crystal, symmetry, case, method, remark, result
adatom of vanadium on free-standing monolayer 2H-WS2, -, -, r2SCAN+rVV10, not checked against measurements, formation energy when neutral (from bcc V) 2.96 eV
"surface reaction CH2C(CH)CH2_ads → CH2C(C)CH2_ads + H_ads on RuAl(110), Al/Ru termination", -, -, RPBE//rev-vdW-DF2, -, activation barrier from the adsorbed reactant 0.66 eV
ferroelectric orthorhombic hafnium oxide, -, "O self-interstitial (O_i), total magnetic moment 1 μB for q = -1 and 0 μB for q = -2", HISS, one charge is never the lowest (negative U); this method missed its lab check, transition level above valence band (-1/-2) 2.34 eV; transition level below conduction band (-1/-2) 4.63 eV
O vacancy near the interface of HfO2/SiO2 on Si(001) (model 2), -, "1.0 Å into amorphous SiO2 from interface 1, the upper Si(001) face against SiO2", HISS, one site in one model; a metastable level in HSE06; the same calculation in HSE06 missed its lab check, transition level above valence band of Si (+2/+1) 0.27 eV
carbon, Fd-3m, "substitutional S dopant next to a substitutional Al dopant (SC–AlC), charge +1, atom: C with 3 C at 1.52 to 1.54 Å and 1 S at 1.70 Å, 1.7 Å from the defect", HSE06 ΔSCF on r2SCAN geometries, such values missed their lab check; one k-point can split like atoms by about 0.3 eV, core-level C 1s binding-energy shift (relative to the perfect crystal) 1.57 eV
Ir(cod)Cp adsorbed on Ir(211) precovered with 7.7 CO per nm², -, "1.82 nm² cell, cod: 1,5-cyclooctadiene", RPBE//rev-vdW-DF2, the same calculation in rev-vdW-DF2 missed its lab check on clean surfaces, formation energy (against Ir(cod)Cp(g)) 0.73 eV
TiTaN2, I41/amd, "Ga migration by the vacancy mechanism, an ordered alloy, on N's site, paired with a vacancy of N", RPBE on r2SCAN geometries, not checked against measurements, solute-vacancy binding energy (positive if they attract) 0.51 eV
interstitial Cl in amorphous In-Ga oxide (In:Ga = 1:1), -, "mean over sites, Fermi level at the conduction band minimum, against ½Cl2", HSE06 (relaxed in HSE06), a learned potential made the glass; not checked against measurements, formation energy (charge -1) -0.49 eV
pristine Ru(0001), -, "C atom (bonded to 3 H and O; one of 3 alike) of intact adsorbed Si(nPr)(OMe)3, θ = 0.63 nm⁻²", PBEsol ΔSCF on r2SCAN+rVV10 geometries, "its lab check passed, but had no case like this", "core-level C 1s binding energy (from the Fermi level, calibrated to one measured line) 286.22 eV"
cobalt aluminide, Pm-3m, "vacancies created by randomly removing Al atoms, starting from ferromagnetic order, with defects on 24% of aluminum positions, or 11.8 out of 100 sites in the crystal", GGA-PBEsol, not fully relaxed, density of states at the Fermi level 0.74 states/(eV atom)
amorphous Ga-Zn oxide (Ga:Zn = 5:1), -, "Ga atom (bonded to 6 O; 3.61 Å from the defect) at an O vacancy with one H 4.0 Å away (charge +1; as H on metal; the missing O was bonded to 3 Ga; the metals nearest to the vacant site are Ga at 1.7 Å, Ga at 2.1 Å, Ga at 2.4 Å, Ga at 3.0 Å and Ga at 3.4 Å)", LAK on r2SCAN geometries, such values missed their lab check; a learned potential made the glass; includes a lasting rearrangement of the glass, quadrupole coupling C_Q of ⁷¹Ga 19.3 MHz
a-In–Ga–Zn–O with cation ratio In:Ga:Zn = 2:1:1, -, "O atom (bonded to 3 In; 3.77 Å from the defect) at an O vacancy (charge +2; the missing O was bonded to 3 In and 1 Ga; nearest metals In at 2.2 Å, In at 2.3 Å, Ga at 2.4 Å, In at 2.5 Å and In at 3.3 Å)", r²SCAN, "such values missed their lab check; a learned potential made the glass; the sign means little, as η is near 1", quadrupole coupling C_Q of ¹⁷O 3.38 MHz; field-gradient asymmetry η 0.90
magnesium oxide, -, "S at the O position (SO), charge +1, spin 1/2, about D2h symmetry, nucleus: Mg with 5 O at 1.95 to 2.14 Å and 1 S at 2.31 Å, 2.31 Å from the atom with the most spin, mean of 2 alike", PBEsol on HSE06 geometries, the isotropic part lacks core polarization, isotropic ²⁵Mg hyperfine coupling a 1.33 MHz; axial ²⁵Mg hyperfine coupling b (A∥ = a + 2b) -0.04 MHz
wurtzite AlN, P63mc, "Ir on Al's site, net spin 0 μB at charge +2 and 1 μB at charge +1", HSE, "such barriers missed their lab check, and real ones can be far lower", classical capture barrier from the configuration-coordinate curves (hole capture at charge +1) 0.27 eV; Marcus capture barrier (hole capture at charge +1) 0.23 eV
wet-chemical oxidation of the silicon–germanium bond in Si(GeH3)(SiH3)(OH)–GeH3 (SiGe cluster model) by aqueous peracetic acid, -, "3 additional explicit water molecules, 1 M etchant, stepwise oxidation", LC-ωPBE-D3(BJ)/SMD//B3LYP-D4, this method missed its lab check; ωB97M-V's barriers for Ge and SiGe are far above those from measured etch rates, "Gibbs energy barrier at 25 °C (largest rise from the reactants or any minimum reached first) 106.7 kJ/mol; log10 of the Eyring rate per bond in s⁻¹ (25 °C, 1 mol/L of etchant) -5.9"
"fluorinated anatase TiO2(101), with 5.2 terminal F and 5.2 bridging F per nm²", -, "O atom (bonded to H and C; donating an H bond to F) of intact adsorbed HCOOH, coverage 0.86 per nm²", PBEsol ΔSCF on r2SCAN+rVV10 geometries, "its lab check passed, but had no case like this", "core-level O 1s binding energy (from the vacuum level of the adsorbate-free surface, calibrated to one measured line) 540.76 eV; core-level O 1s binding-energy shift (relative to the substrate's own line) 3.51 eV"
ordered Hf0.5Zr0.5O2, Pc, "O self-interstitial (O_i), total magnetic moment 0 μB for q = +2 and 1 μB for q = +1, metastable configuration at q = +2", DD-r2SCAN, one charge is never the lowest (negative U); one vibration describes it poorly; such values missed their lab check, "effective phonon energy (charge +2, along the +2/+1 configuration coordinate) 59 meV; Huang Rhys factor (charge +1, from the geometry of charge +2) 150; effective phonon energy (charge +1, along the +2/+1 configuration coordinate) 29 meV; emission width at 0 K (electron capture at charge +2) 1.02 eV"
amorphous gallium-zinc oxide (2:1 Ga:Zn), -, "Zn atom (bonded to 6 O; 3.85 Å from the defect) at an O vacancy (charge +2; the missing O was bonded to 3 Ga and 1 Zn; nearest metals Ga at 2.4 Å, Ga at 2.4 Å, Ga at 2.5 Å, Zn at 2.7 Å and Zn at 3.0 Å)", HSE06 on r2SCAN geometries, "such values missed their lab check; a learned potential made the glass; includes a lasting rearrangement of the glass; the sign means little, as η is near 1", quadrupole coupling C_Q of ⁶⁷Zn 15.2 MHz
ordered Ga0.75Al0.25P, P-43m, "Sn at the P position (SnP), chemically ordered alloy", HSE, not checked against measurements, emission width at 300 K (electron capture at charge 0) 0.33 eV
niobium carbide, Fm-3m, "vacancy-mediated Mn diffusion, substitutional on the C site, paired with V_C", r²SCAN, -, Bader charge of Mn (at the transition state) -0.68 e; magnetic moment of Mn (at the transition state) 0 μB; relaxation volume (at the transition state) 12.3 Å³; shortest Mn-C distance (at the transition state) 1.95 Å; shortest Mn-Nb distance (at the transition state) 2.30 Å
zinc-blende cadmium sulfide, -, Ag interstitial (Ag_i), HSE, -, "distance from the Ag atom to its nearest neighbour, S (charge +1) 2.58 Å"
ordered In0.5Al0.5P, P-4m2, Pb at the Al position (PbAl), HSE, this method missed its lab check on levels, emission width at 300 K (hole capture at charge 0) 0.30 eV
"α-In2Se3-type single layer of AlGaSSe2 whose five atomic planes run Se, Al, S, Ga, Se from the bottom up", -, "uniform polarization switching, lattice not relaxed along the path, polar form with fourfold metal below", GGA-PBEsol, not checked against measurements, switching barrier (from the polar form) 11.83 meV per 5-atom cell; switching barrier (back from the reversed form) 387.75 meV per 5-atom cell
O vacancy with added NH near the a-SiO2/a-InGaZnO4 interface, -, "a-SiO2 side of interface 1, d = 0.3 Å", HSE, one site in one model; the passivant doesn't stay bonded at the defect, "net spin moment (charge state +3) 1 μB; largest Hirshfeld spin of one atom, on N (charge state +3) 0.43 μB"